First-principles data

We ran r2SCAN ΔSCF on r2SCAN+rVV10 geometries on a surface Ru atom (bonded to 9 Ru, and to 2 C of the adsorbate; 0.1 Å above the adsorbate-free surface's top heavy atom) beside intact adsorbed imidazole on bare Ru(0001) surface (adsorption density 0.99 nm⁻²) (remark: its lab check passed, but had no case like this) and found that its core-level Ru 3d5/2 binding energy (from the Fermi level, calibrated to one measured line) is 279.67 eV, its core-level Ru 3d5/2 binding-energy shift (relative to the substrate's own line) is -0.32 eV, its initial-state part of the Ru 3d5/2 shift (relative to the substrate's own line) is -0.37 eV and its final-state (screening) part of the Ru 3d5/2 shift (relative to the substrate's own line) is 0.05 eV.
When a Ru atom (bonded to 6 C, and to Al of the surface) of intact adsorbed (benzene)(1,3-cyclohexadiene)ruthenium on clean RuAl(110) (adsorption density 1.00 nm⁻²) is calculated with PBEsol ΔSCF on r2SCAN+rVV10 geometries (remark: its lab check passed, but had no case like this; partly dissociated, with a bond stretched by over 18%; its calibration, in a metal, may not carry over; at best metastable, as a reacted form is lower; less sure for a transition metal in a compound), the core-level Ru 3d5/2 binding energy (from the Fermi level, calibrated to one measured line) is 280.01 eV.